Calculated properties

Calculations on Sn_Ga at an a-type edge threading dislocation in GaN (space group P63mc) (Burgers vector 1/3⟨11-20⟩, line along [0001], glide plane (1-100), core structure: 5/7 ring, one defect per 10.4 Å of line) with r²SCAN (remark: this method missed its lab check in Si) yield a defect–dislocation interaction energy, attraction counted as positive, Fermi energy 1.14 eV above the valence band edge of 0.60 eV and a defect–dislocation interaction energy, attraction counted as positive, Fermi energy 1.99 eV above the valence band edge of 1.32 eV.

With r²SCAN, we obtain for HfO2 (space group P21/c) (baddeleyite structure, axes a < b < c, β = 100°, in compression along [010], other stresses relaxed) (remark: past the first instability in r2SCAN) a smallest eigenvalue ρv² of the acoustic tensor under 10% compressive strain of -4.1 GPa.

With ωB97M-V//ωB97X-D3(BJ), we obtain for the process Si(SiCl3)Cl(g) + e⁻ → Si(SiCl3)(g) + Cl⁺(g) + 2e⁻ (remark: not checked against measurements) an E_th (thermochemical, 0 K) of 17.26 eV.

Calculations on CH3CCH on N/Ti-terminated TiN(100) with rev-vdW-DF2 (remark: this method missed its lab check) yield an adsorption energy E_ads (negative = bound) of -0.63 eV and an E_f (vs. CH4(g), H2(g)) of 4.21 eV.

Calculations on the gas-phase dissociative ionization e⁻ + i-C3F7I → i-C3F7⁺ + I + 2 e⁻ (parent molecule: heptafluoro-2-iodopropane) with ωB97M-V//ωB97X-D3(BJ) yield an E_th (thermochemical, 0 K) of 12.01 eV.

Calculations on the gas-phase ion-pair formation e⁻ + CdH2 → CdH⁺ + H⁻ + e⁻ with CCSD(T)//ωB97X-D3(BJ) (remark: not checked against measurements) yield an E_th (thermochemical, 0 K) of 9.89 eV.

With transition-state theory on optB88-vdW//r2SCAN+rVV10, we obtain for tetrakis(dimethylamido)hafnium adsorbed on a full inhibitor layer of benzotriazole (bound by benzotriazole → C6H4N3* + ½ H2; 4.7 per nm²) on clean Cu(111) surface (1.48 nm² cell, gas at 10 Pa) (remark: not checked against measurements; with estimated vibrations) a base-10 logarithm of the equilibrium fractional coverage of the intact adsorbate at 250 °C, without reactions of -7.6.

Calculations on amorphous gallium zinc oxide (Ga:Zn = 5:1 in atomic ratio) with interstitial oxygen (at a site where it rests at charge 0 as a peroxide ion, with O bonded to Ga at 1.87 Å, and O bonded to Ga at 1.87 Å, Ga at 2.11 Å) with r²SCAN (remark: a learned potential made the glass; not checked against measurements, and a related check on crystals missed; the RPA puts such levels lower in energy; one site in one model; includes a lasting rearrangement of the glass) yield a charge-state transition level (0/−2) under the CBM of 1.74 eV.

With r2SCAN+rVV10, we obtain for an N atom (bonded to 2 Si and In) of gaseous (bis(trimethylsilyl)amido)diethylindium (InEt2(hmds)) (isolated molecule) a d_N-Si of 1.71 Å and a d_N-In of 2.12 Å.

Calculations on gaseous B(SiH3)2 (name: bis(silyl)boron) with ωB97M-V without VV10//ωB97X-D3(BJ) (remark: not checked against measurements) yield a mean static electronic polarisability of 11.7 Å^3.

Calculations on free-standing monolayer 1H-WSe2 with two neighbouring Se vacancies in the upper face (in a periodic sheet of 79 atoms) with HSE06+rVV10 on r2SCAN+rVV10 geometries yield a highest filled level relative to the vacuum (upper face) of -5.62 eV and a lowest empty level relative to the vacuum (upper face) of -4.10 eV.

With r²SCAN, we obtain for an O atom (bonded to 2 In and 2 Zn at 1.94 to 2.30 Å) in amorphous In-Zn-O with In:Zn = 5:1 (defect-free, quenched sample 1) (remark: such values missed their lab check; a learned potential made the glass) a NQCC C_Q for ¹⁷O of 1.84 MHz and a η (EFG) of 0.55.

Calculations on interstitial Ge in diamond-cubic Ge (space group Fd-3m) (at the measured lattice, charge 0) with r²SCAN yield an average Bader charge of 2 Ge atoms 1.3 Å from the defect center of 0.00 e, an average Bader charge of 2 Ge atoms 2.4 Å from the defect center of -0.06 e, an average Bader charge of 2 Ge atoms 2.9 Å from the defect center of -0.06 e, an average Bader charge of 4 Ge atoms 3.7 Å from the defect center of 0.04 e, an average Bader charge of 2 Ge atoms 4.2 Å from the defect center of -0.01 e and an average Bader charge of 4 Ge atoms 4.6 Å from the defect center of 0.01 e.

With r²SCAN, we obtain for Mg diffusing by the vacancy mechanism in WSi2 (space group I4/mmm) (on Si's site, paired with a vacancy of Si) (remark: not checked against measurements; activation energies built on it missed their lab check) a migration energy in the (001) plane of 0.77 eV, an upper bound on the migration barrier for three-dimensional diffusion of 2.18 eV and a peak energy of the highest impurity–vacancy exchange step, measured from the most strongly bound impurity–vacancy pair of 0.42 eV.

Calculations on the reaction [CH3O3S]* + HfCl4 → Cl* + [CH3O3S]HfCl3 at a full inhibitor layer of methanesulfonic acid (bound by MeSO3H + NH2* → CH3SO3* + NH3; 3.4 per nm²) on a-Si3N4 with an areal density of 4.3 per nm² for NH2 and 4.3 per nm² for NH (1.16 nm² cell) with r2SCAN+rVV10 (remark: not checked against measurements; from a constrained structure, not a true saddle; its edge-sharing tetrahedra may be unusually reactive; one patch of a glass that a learned potential made; the slab has a lower form) yield an apparent activation energy relative to the separated reactants of 0.56 eV and a reaction barrier from the adsorbed state of 1.97 eV.

Calculations on P42/nmc tetragonal HfO2, Bi on 6.25% of cation sites, compensating O vacancies on 1.56% of O sites (stress-free, one quasi-random Hf30Bi2O63 cell) with HSE06 on r2SCAN+rVV10 geometries (remark: the same calculation in r2SCAN+rVV10 missed its lab check; the tetragonal cell is distorted, and is tetragonal only on average) yield a relative energy with respect to the ferroelectric Pca2_1 phase of 41.0 meV per formula unit.

Calculations on the aqueous cleavage of the Ga-As bond of Ga(OH)2(H2O)-AsH2 (a cluster model of GaAs) by H3PO4 (3 further explicit waters, etchant at 1 mol/L, a path on which the metal first binds the new group) with LC-ωPBE-D3(BJ)/SMD//B3LYP-D4 (remark: this method missed its lab check; in ωB97M-V/SMD it lies below a neighboring minimum, so is no barrier from that side; includes the metal's uptake of water; the metal may hold too few waters) yield a Gibbs energy ΔG of the Ga–As bond-breaking transition state TS3 at 25 °C referenced to infinitely separated reactants of -9.3 kJ/mol.

Calculations on the reaction N-H* + SiMe3(NMe2) → N-SiMe3* + HNMe2 (SiMe3(NMe2) = (dimethylamino)trimethylsilane) on NH2-terminated α-cristobalite SiO2(101) (4.9 NH2/nm²) (1.63 nm² cell) with r2SCAN+rVV10 (remark: this method missed its lab check on barriers; the slab has a lower form; the surface is metastable, as it has a lower form) yield a reaction barrier from the adsorbed state of 1.32 eV and an apparent activation energy relative to the separated reactants of 0.66 eV.

With rev-vdW-DF2//r2SCAN+rVV10, we obtain for the reaction AlMe3 → AlMe2* + Me* (AlMe3 = trimethylaluminium) at a full inhibitor layer of aniline (bound by aniline + OH* → C6H6N* + H2O; 4.5 per nm²) on amorphous Al2O3 with 7.2×10¹⁴ OH/cm² (1.11 nm² cell) (remark: not checked against measurements; from a constrained structure, not a true saddle; one patch of a glass that a learned potential made; the slab has a lower form) an apparent activation energy relative to the separated reactants of 1.76 eV, a reaction barrier from the adsorbed state of 2.14 eV and a change in transition-state energy on inhibition, inhibited minus uninhibited, most favourable site on each surface of 2.80 eV.

With ωB97M-V/C-PCM//B3LYP-D4, we obtain for Si–N bond cleavage in Si(NH2)3-N(SiH3)2 (a silicon nitride cluster model) by HF2⁻ with NH4⁺ in aqueous solution (3 further explicit waters, etchant at 1 mol/L, its parts already together, associative path) (remark: this method missed its lab check) a Gibbs energy change ΔG for forming the prereaction complex from the separated reactants at 25 °C of 22.5 kJ/mol, a G(TS1) − G(separated reactants) for Si–F formation at 25 °C of 47.0 kJ/mol, a ΔG of the first intermediate (adduct) vs. separated reactants at 25 °C of -9.2 kJ/mol, a ΔG(separated reactants → TS2) at 25 °C with 2 H transfers in TS2 of 24.7 kJ/mol, a ΔG(IM2) relative to isolated reactants (adduct, T = 25 °C) of -1.8 kJ/mol and a Gibbs energy ΔG of transition state 3 (silicon–fluorine bond formation) at 25 °C with respect to the reactants at infinite separation of 4.3 kJ/mol.

Calculations on 1T-RhTe2 (space group P-3m1) with RPBE (remark: without dispersion, so weakly bound layers or chains may lie too far apart) yield a lattice parameter a of 3.993 Å and a c-axis lattice parameter of 5.672 Å. In experiments on RhTe2 (P-3m1), a = 3.92 Å (CdI2 type, high-temperature phase).

With DD-PBE0 + transition-state theory with r2SCAN prefactors, we obtain for an O vacancy in amorphous In-Ga oxide (In:Ga = 1:5) (mean over samples) (remark: a learned potential made the glass; not checked against measurements) an Arrhenius E_a of defect diffusivity D, charge +2, 100–400 °C of 1.56 eV.

Calculations on interstitial H next to interstitial H in MgO (space group Fm-3m) (charge +1, spin 1/2, about D2h symmetry, nucleus: H with 1 O at 1.11 Å, 1 H at 1.27 Å and 2 Mg at 1.91 Å, part of the defect, 1.11 Å from the atom with the most spin, mean of 2 alike) with HSE (remark: this charge is never the stable one) yield an isotropic component of the ¹H hyperfine tensor of 126 MHz, a ¹H anisotropic hyperfine constant b (A∥ = a + 2b) of 43.3 MHz, a spin-up minus spin-down electron count in the atom's Voronoi cell of 0.201 electrons, a spin-up minus spin-down s occupation in the atom's PAW sphere of 0.035 electrons and a N_p↑ − N_p↓ in the atom's PAW sphere of 0.032 electrons.

Calculations on gaseous P(tBu)Cl2 (name: (tert-butyl)dichlorophosphine) with ωB97X-D3(BJ) yield a centre-to-ligand P–C distance of 1.856 Å, a centre-to-ligand P–Cl distance of 2.056 Å, a θ_C-P-Cl of 101 degrees and a Cl-P-Cl bond angle of 100 degrees.

With r²SCAN, we obtain for an O atom (bonded to 2 In and 1 Ga; 3.40 Å from the defect) at an O vacancy (charge 0; the missing O was bonded to 4 In; nearest metals In at 1.9 Å, In at 2.1 Å, In at 2.2 Å, Ga at 3.3 Å and In at 3.6 Å) in amorphous In-Ga oxide (In:Ga = 1:2) (remark: not checked against measurements; a learned potential made the glass; with the core hole its sign may differ) an initial-state contribution to the O 1s binding energy shift from the average over O atoms in the defect-free film of -0.26 eV and an O 1s binding energy shift without final-state effects, relative to the same atom in the absence of the defect of -0.34 eV.

Calculations on monoclinic β-Ga2O3 (C2/m) with 5.56% of the O atoms replaced by S (3.2×10²¹ cm⁻³) (periodic array of neutral dopants, site beside 3 Ga (1 of them tetrahedral), at the undoped r2SCAN lattice, no spin-orbit coupling) with r²SCAN (remark: not checked against measurements) yield a conduction-band velocity normalised to the undoped value, after correction for supercell folding, at the energy to which one electron per dopant would fill the band of 0.98, a Bloch spectral weight of the unfolded CB where E_F would lie if each dopant donated one electron of 91 %, a S-derived fraction of the conduction band (CB) at the nominal Fermi level for one electron per impurity of 3.1 % and a conduction-band character from the original atom on the dopant site before substitution, at the one-electron-per-dopant Fermi level of 3.3 %.

With scalar-relativistic MP2, we obtain for an isolated pair of neutral V and In atoms (lowest electronic state found, relative to the separate atoms) (remark: not checked against measurements) an interaction energy at a separation of 2.4 Å of -0.621 eV.

Calculations on the reaction Si-N + HBr → Si-Br + H-N of one molecule with one Si-N bond in amorphous-phase Si2N2O (at one 1.73 Å bond picked for a low transition state, with the attacked Si bonded to 1 O and 3 N, and the leaving N to 3 Si at angles of 93° and 156° to the bond) with PBE0-D3(BJ) on r2SCAN+rVV10 geometries (remark: not checked against measurements; a learned potential made the glass) yield an energy of the pre-reaction complex relative to the gas-phase molecule and the bare glass of 0.44 eV.

Calculations on the reaction cyclo[CH(SiI3)CHCHCHCH]* → cyclo[CH(SiI2)CHCHCHCH]* + I* on Si-terminated TiSi(210) (axes b < c < a) with harmonic transition-state theory on RPBE//rev-vdW-DF2 (remark: the saddle is mainly another motion than the bond's breaking) yield a log10(k_1/s⁻¹), forward step, T = 200 °C of 9.8, a log10(k_1/s⁻¹), forward step, T = 300 °C of 10.1, a log10(k_1/s⁻¹), forward step, T = 400 °C of 10.3, a common logarithm of the rate constant of the back reaction in s⁻¹ per site, at 300 °C and unit coverages of 5.1 and a log10 of the reactive sticking coefficient at 300 °C of -5.7.

Calculations on an ordered alloy formed by replacing 1 out of every 8 N atoms with Si in AlN (space group P63mc) (wurtzite structure, neutral Al8N7Si cell of symmetry P3m1, in tension along [0001], other stresses relaxed) with r²SCAN (remark: run without spin, though a magnetic state lies lower at the highest stress) yield a lateral strain ε_lat parallel to [2-1-10] at 1% axial extension of -0.2 %, a lateral strain ε_lat parallel to [2-1-10] at 2.5% axial extension of -0.5 %, a lateral strain ε_lat parallel to [2-1-10] at 5% axial extension of -0.9 %, a lateral strain ε_lat parallel to [2-1-10] at 7.5% axial extension of -1.3 %, a lateral strain ε_lat parallel to [2-1-10] at 8.8% axial extension of -1.4 % and a lateral strain ε_lat parallel to [2-1-10] at 10% axial extension of -1.5 %.

Calculations on HF2⁻-mediated W–O bond breaking with NH4⁺ participation in the WO3 model compound WO2(OH)-OWO2OH in water (3 further explicit waters, etchant at 1 mol/L, its parts already together, a path on which the metal first binds the new group) with ωB97M-V/SMD//B3LYP-D4 (remark: this method missed its lab check; includes the metal's uptake of water; the metal may hold too few waters; forms with a further bridge, which can be much lower, were left out) yield an electronic energy of the product complex relative to the isolated reactants of -111.0 kJ/mol.

Calculations on Y/Ta co-substituted HfO2 (monoclinic, P21/c) with cation fractions of 12.5% and 12.5%, respectively (stress-free, one quasi-random Hf24Y4Ta4O64 cell) with r2SCAN+rVV10 (remark: not checked against measurements) yield a Hill-averaged bulk modulus of 170 GPa and an isotropic aggregate shear modulus, (G_V + G_R)/2 of 97 GPa.